Simulation summary

1. Y3Au2Ag3(10-10) slab (space group P-62m, #189), 6.4 Å thick: HSE vacuum work function 3.30 eV
2. WMo2Co2 (space group I4mm), (110) surface, 8.8 Å film: r²SCAN (remark: doubtful) vacuum work function 4.89 eV
3. CaIn3Bi2(001) slab (space group C2/c, #15), 13.2 Å thick: r2SCAN+SOC vacuum work function 3.89 eV
4. Ti2TaRh3(110) slab (space group P4/mmm, #123), 8.2 Å thick: GGA-PBEsol vacuum work function 4.30 eV
5. Pd5CuIn4 (space group P4/mmm), (110) surface, 4.5 Å film: HSE vacuum work function 4.43 eV
6. ZrNi4P2(001) slab (space group P4_2/mnm, #136), 8.9 Å thick: DFT-LDA vacuum work function 4.71 eV
7. Ru2Co(0001) slab (space group P-3m1, #164), 18.9 Å thick: MS-B86bl (remark: doubtful) vacuum work function 5.10 eV
8. RuCo2Ni (space group P-6m2), (11-20) surface, 3.8 Å film: GGA-PBEsol vacuum work function 4.53 eV